Computed values

β-Si3N4(0001) with 6.0 NH2 and 6.0 NH per nm², reaction N-H* + AlMe2Cl → N-AlMe2* + HCl (first ligand exchange), 1.50 nm² cell by r2SCAN+rVV10 => ΔZPE of adsorption prior to reaction 0.05 eV, zero-point energy correction to the reaction energy (separated reactants to separated products) -0.11 eV